Simulation summary

| Compound | Symmetry | Case | Theory | Remark | Result | measured |
|---|---|---|---|---|---|---|
| Nb2V3Al | R-3m | -1.2% biaxial strain in the (11-20) plane | PET-OMAD-S (machine-learned potential) | - | energy relative to the unstrained cell 2.918 meV/atom; mean in-plane stress, positive in tension -2.707 GPa | - |
| Pd4W | I4/m | - | r2SCAN | - | volume 14.8 Å³ per atom | - |
| Sr2ScO4 | I4/mmm | - | PBEsol | - | lowest optical phonon at the zone centre (negative if imaginary) 66.87 cm⁻¹ | - |
| orthorhombic BaSi2 | Pnma | - | PET-OMAD-S (machine-learned potential) | - | formation energy -0.38 eV per atom | formation enthalpy = -36.6 kcal/mol, or -0.529 eV/atom (298 K) |
| GaInSe2 | P3m1 | +4.5% shear strain between [11-20] and [0001] | RS-DDH | - | theoretical band gap 1.39 eV | - |
| CaZnAl | P4/nmm | - | PBEsol | - | volume 22.0 Å³ per atom | - |
| ScZn5 | F-43m | - | HISS | - | theoretical band gap 0.00 eV | - |
| ZrNbSiC | P63mc | - | PBEsol | without LO-TO splitting | highest zone-center phonon frequency 607 cm⁻¹ | - |